Computed values

crystal; case; functional; remark; result
an isolated pair of neutral C and Tc atoms; lowest electronic state found, relative to the separate atoms; scalar-relativistic r2SCAN; "not checked against measurements; r2SCAN's free Tc atom has a configuration that isn't the lowest in CCSD(T)"; "interaction energy (0.7 Å apart) 177.4 eV; interaction energy (0.8 Å apart) 100.6 eV; interaction energy (0.9 Å apart) 54.52 eV; interaction energy (1 Å apart) 28.00 eV; interaction energy (1.1 Å apart) 12.79 eV; interaction energy (1.2 Å apart) 3.986 eV"
two-atom system of uncharged Mo and Te in free space; lowest-energy electronic solution found, vs. two non-interacting atoms; scalar-relativistic LDA; not checked against measurements; "interaction energy (0.8 Å apart) 613.0 eV; interaction energy (0.9 Å apart) 385.9 eV; interaction energy (1 Å apart) 252.2 eV; interaction energy (1.1 Å apart) 166.9 eV; interaction energy (1.2 Å apart) 110.5 eV; interaction energy (1.3 Å apart) 73.28 eV"
two-atom system of uncharged F and Ge in free space; lowest-energy electronic solution found, vs. two non-interacting atoms; scalar-relativistic PBE0; not checked against measurements; "interaction energy (0.45 Å apart) 783.3 eV; interaction energy (0.5 Å apart) 572.1 eV; interaction energy (0.6 Å apart) 324.6 eV; interaction energy (0.7 Å apart) 195.2 eV; interaction energy (0.8 Å apart) 117.4 eV; interaction energy (0.9 Å apart) 67.09 eV"
an isolated pair of neutral Zr and Tc atoms; lowest electronic state found, relative to the separate atoms; scalar-relativistic PBE0; not checked against measurements; "interaction energy (0.7 Å apart) 838.7 eV; interaction energy (0.8 Å apart) 507.5 eV; interaction energy (0.9 Å apart) 302.1 eV; interaction energy (1 Å apart) 178.6 eV; interaction energy (1.1 Å apart) 105.2 eV; interaction energy (1.2 Å apart) 60.98 eV"
two-atom system of uncharged S and Os in free space; lowest-energy electronic solution found, vs. two non-interacting atoms; scalar-relativistic LDA; "not checked against measurements; lacks spin-orbit coupling, which matters here"; "interaction energy (1.6 Å apart) -0.734 eV; interaction energy (1.8 Å apart) -4.799 eV; interaction energy (2 Å apart) -5.870 eV"
two-atom system of uncharged He and Xe in free space; lowest-energy electronic solution found, vs. two non-interacting atoms; scalar-relativistic MP2; "the same calculation in r2SCAN missed its lab check on noble gases' repulsion below 80 eV; less sure, as one determinant describes the pair poorly"; "interaction energy (0.1 Å apart) 7221.4 eV; interaction energy (0.125 Å apart) 5004.1 eV"
two-atom system of uncharged Al and Zn in free space; lowest-energy electronic solution found, vs. two non-interacting atoms; scalar-relativistic LDA; not checked against measurements; "interaction energy (1.8 Å apart) 1.953 eV; interaction energy (2 Å apart) 0.313 eV; interaction energy (2.2 Å apart) -0.420 eV; interaction energy (2.4 Å apart) -0.686 eV"
an isolated pair of neutral Ti and Lu atoms; lowest electronic state found, relative to the separate atoms; scalar-relativistic CCSD(T); not checked against measurements; "interaction energy (1.8 Å apart) 3.013 eV; interaction energy (2.2 Å apart) 0.015 eV"
an isolated pair of neutral Mg and Ag atoms; lowest electronic state found, relative to the separate atoms; scalar-relativistic CCSD(T); not checked against measurements; "interaction energy (0.5 Å apart) 1087.3 eV; interaction energy (0.6 Å apart) 618.8 eV; interaction energy (0.7 Å apart) 374.5 eV; interaction energy (0.8 Å apart) 237.1 eV; interaction energy (0.9 Å apart) 153.8 eV; interaction energy (1 Å apart) 99.01 eV"
two-atom system of uncharged F and In in free space; lowest-energy electronic solution found, vs. two non-interacting atoms; scalar-relativistic PBE0; not checked against measurements; "interaction energy (0.2 Å apart) 8192.5 eV; interaction energy (0.25 Å apart) 5045.8 eV; interaction energy (0.3 Å apart) 3304.7 eV; interaction energy (0.35 Å apart) 2289.2 eV; interaction energy (0.4 Å apart) 1649.4 eV; interaction energy (0.45 Å apart) 1203.8 eV"
two-atom system of uncharged Na and Ar in free space; lowest-energy electronic solution found, vs. two non-interacting atoms; scalar-relativistic Hartree-Fock; not checked against measurements; "interaction energy (1.5 Å apart) 10.96 eV; interaction energy (1.6 Å apart) 7.566 eV; interaction energy (1.8 Å apart) 3.616 eV; interaction energy (2 Å apart) 1.785 eV; interaction energy (2.2 Å apart) 0.942 eV; interaction energy (2.4 Å apart) 0.549 eV"
two-atom system of uncharged H and S in free space; lowest-energy electronic solution found, vs. two non-interacting atoms; scalar-relativistic MP2; not checked against measurements; "interaction energy (0.6 Å apart) 33.56 eV; interaction energy (0.7 Å apart) 17.53 eV; interaction energy (0.8 Å apart) 8.029 eV; interaction energy (0.9 Å apart) 2.454 eV; interaction energy (1 Å apart) -0.741 eV; interaction energy (1.1 Å apart) -2.481 eV"
two-atom system of uncharged He and Tc in free space; lowest-energy electronic solution found, vs. two non-interacting atoms; scalar-relativistic Hartree-Fock; not checked against measurements; "interaction energy (0.3 Å apart) 780.8 eV; interaction energy (0.35 Å apart) 553.7 eV; interaction energy (0.4 Å apart) 397.3 eV; interaction energy (0.45 Å apart) 288.5 eV; interaction energy (0.5 Å apart) 212.4 eV; interaction energy (0.6 Å apart) 120.5 eV"
two-atom system of uncharged Ne and In in free space; lowest-energy electronic solution found, vs. two non-interacting atoms; scalar-relativistic ωB97M-V; not checked against measurements; "interaction energy (1.8 Å apart) 2.862 eV; interaction energy (2 Å apart) 1.366 eV; interaction energy (2.2 Å apart) 0.665 eV; interaction energy (2.4 Å apart) 0.320 eV; interaction energy (2.6 Å apart) 0.147 eV; interaction energy (2.8 Å apart) 0.060 eV"
two-atom system of uncharged Si and Lu in free space; lowest-energy electronic solution found, vs. two non-interacting atoms; scalar-relativistic Hartree-Fock; not checked against measurements; "interaction energy (2 Å apart) 1.859 eV; interaction energy (2.2 Å apart) -0.329 eV"
two-atom system of uncharged Be and S in free space; lowest-energy electronic solution found, vs. two non-interacting atoms; scalar-relativistic CCSD(T); "not checked against measurements; less sure, as one determinant describes the pair poorly"; interaction energy (0.07 Å apart) 8351.2 eV
two-atom system of uncharged Ca and Pd in free space; lowest-energy electronic solution found, vs. two non-interacting atoms; scalar-relativistic PBE0; not checked against measurements; interaction energy (2 Å apart) -1.452 eV
two-atom system of uncharged K and Lu in free space; lowest-energy electronic solution found, vs. two non-interacting atoms; scalar-relativistic Hartree-Fock; not checked against measurements; "interaction energy (0.3 Å apart) 7809.3 eV; interaction energy (0.35 Å apart) 5201.5 eV; interaction energy (0.4 Å apart) 3586.5 eV; interaction energy (0.45 Å apart) 2509.8 eV; interaction energy (0.5 Å apart) 1788.6 eV; interaction energy (0.6 Å apart) 976.9 eV"
two-atom system of uncharged Fe and I in free space; lowest-energy electronic solution found, vs. two non-interacting atoms; scalar-relativistic LDA; not checked against measurements; "interaction energy (0.3 Å apart) 8549.3 eV; interaction energy (0.35 Å apart) 5773.7 eV; interaction energy (0.4 Å apart) 4040.4 eV; interaction energy (0.45 Å apart) 2905.7 eV; interaction energy (0.5 Å apart) 2085.0 eV; interaction energy (0.6 Å apart) 1116.0 eV"
an isolated pair of neutral Sc and Ni atoms; lowest electronic state found, relative to the separate atoms; scalar-relativistic LDA; not checked against measurements; "interaction energy (0.2 Å apart) 10879.2 eV; interaction energy (0.25 Å apart) 6642.5 eV; interaction energy (0.3 Å apart) 4253.2 eV; interaction energy (0.35 Å apart) 2863.1 eV; interaction energy (0.4 Å apart) 2020.4 eV; interaction energy (0.45 Å apart) 1473.5 eV"
two-atom system of uncharged Al and Co in free space; lowest-energy electronic solution found, vs. two non-interacting atoms; scalar-relativistic ωB97M-V; not checked against measurements; "interaction energy (0.45 Å apart) 951.4 eV; interaction energy (0.5 Å apart) 700.9 eV; interaction energy (0.6 Å apart) 404.7 eV; interaction energy (0.7 Å apart) 246.5 eV; interaction energy (0.8 Å apart) 148.7 eV; interaction energy (0.9 Å apart) 88.82 eV"
two-atom system of uncharged Mg and Cr in free space; lowest-energy electronic solution found, vs. two non-interacting atoms; scalar-relativistic MP2; not checked against measurements; "interaction energy (0.45 Å apart) 829.7 eV; interaction energy (0.5 Å apart) 606.7 eV; interaction energy (0.6 Å apart) 352.1 eV; interaction energy (0.7 Å apart) 223.8 eV; interaction energy (0.8 Å apart) 148.6 eV; interaction energy (0.9 Å apart) 98.39 eV"
two-atom system of uncharged Br and Pb in free space; lowest-energy electronic solution found, vs. two non-interacting atoms; scalar-relativistic LDA; not checked against measurements; "interaction energy (0.35 Å apart) 9797.6 eV; interaction energy (0.4 Å apart) 6770.1 eV; interaction energy (0.45 Å apart) 4772.1 eV; interaction energy (0.5 Å apart) 3399.4 eV; interaction energy (0.6 Å apart) 1834.7 eV; interaction energy (0.7 Å apart) 1070.6 eV"
two-atom system of uncharged Cs and Ir in free space; lowest-energy electronic solution found, vs. two non-interacting atoms; scalar-relativistic MP2; "not checked against measurements; lacks spin-orbit coupling, which matters here"; "interaction energy (2 Å apart) -0.269 eV; interaction energy (2.2 Å apart) -1.602 eV; interaction energy (2.4 Å apart) -1.744 eV"
two-atom system of uncharged Mn and Y in free space; lowest-energy electronic solution found, vs. two non-interacting atoms; scalar-relativistic CCSD(T); not checked against measurements; "interaction energy (1.5 Å apart) 8.834 eV; interaction energy (2.2 Å apart) 0.681 eV"
two-atom system of uncharged S and Zn in free space; lowest-energy electronic solution found, vs. two non-interacting atoms; scalar-relativistic PBE0; not checked against measurements; "interaction energy (1.1 Å apart) 40.77 eV; interaction energy (1.2 Å apart) 25.89 eV; interaction energy (1.3 Å apart) 15.95 eV; interaction energy (1.4 Å apart) 9.288 eV; interaction energy (1.5 Å apart) 4.889 eV; interaction energy (1.6 Å apart) 2.056 eV"
two-atom system of uncharged Rh and Os in free space; lowest-energy electronic solution found, vs. two non-interacting atoms; scalar-relativistic CCSD(T); "not checked against measurements; lacks spin-orbit coupling, which matters here"; "interaction energy (1.1 Å apart) 144.4 eV; interaction energy (1.2 Å apart) 86.18 eV; interaction energy (1.3 Å apart) 50.56 eV; interaction energy (1.4 Å apart) 28.80 eV; interaction energy (1.5 Å apart) 15.63 eV; interaction energy (1.6 Å apart) 7.797 eV"
two-atom system of uncharged Rh and Tl in free space; lowest-energy electronic solution found, vs. two non-interacting atoms; scalar-relativistic r2SCAN; "not checked against measurements; lacks spin-orbit coupling, which matters here"; "interaction energy (1.8 Å apart) 7.102 eV; interaction energy (2 Å apart) 1.260 eV; interaction energy (2.2 Å apart) -1.168 eV; interaction energy (2.4 Å apart) -2.061 eV"
two-atom system of uncharged Ba and Lu in free space; lowest-energy electronic solution found, vs. two non-interacting atoms; scalar-relativistic PBE0; not checked against measurements; "interaction energy (0.9 Å apart) 468.4 eV; interaction energy (1 Å apart) 301.1 eV; interaction energy (1.1 Å apart) 197.2 eV; interaction energy (1.2 Å apart) 132.0 eV; interaction energy (1.3 Å apart) 89.49 eV; interaction energy (1.4 Å apart) 61.06 eV"
two-atom system of uncharged Cl and Lu in free space; lowest-energy electronic solution found, vs. two non-interacting atoms; scalar-relativistic MP2; not checked against measurements; "interaction energy (1.2 Å apart) 52.68 eV; interaction energy (1.3 Å apart) 33.49 eV; interaction energy (1.4 Å apart) 20.67 eV; interaction energy (1.5 Å apart) 11.92 eV; interaction energy (1.6 Å apart) 5.823 eV; interaction energy (1.8 Å apart) -1.341 eV"
two-atom system of uncharged Ru and Os in free space; lowest-energy electronic solution found, vs. two non-interacting atoms; scalar-relativistic Hartree-Fock; "not checked against measurements; lacks spin-orbit coupling, which matters here"; "interaction energy (1.8 Å apart) 6.655 eV; interaction energy (2 Å apart) 3.078 eV"
two-atom system of uncharged Mo and Ba in free space; lowest-energy electronic solution found, vs. two non-interacting atoms; scalar-relativistic r2SCAN; not checked against measurements; "interaction energy (2.4 Å apart) -0.170 eV; interaction energy (2.6 Å apart) -0.482 eV"